Computed values

Compound  Case  Theory  Remark  ¹⁷O quadrupole coupling constant (C_Q) [MHz]  Asymmetry parameter of the nuclear quadrupole interaction
low-density non-crystalline InGaZnO4 (mass density 5.24 g/cm³)  O atom (bonded to 1 In and 2 Zn; to 2 In and 2 Zn without the defect; 3.08 Å from the defect) at an O vacancy (charge +2; the missing O was bonded to 3 In and 1 Zn; nearest metals In at 2.4 Å, In at 2.6 Å, Zn at 2.8 Å, In at 3.2 Å and Zn at 3.3 Å)  r2SCAN meta-GGA  such values missed their lab check; a learned potential made the glass; includes a lasting rearrangement of the glass  4.84  0.04